First-principles data

SrNpIrO6 (P-31c) | r2SCAN meta-GGA | electron effective mass in the ab plane 15 m_e | me*[001] 7.2 m_e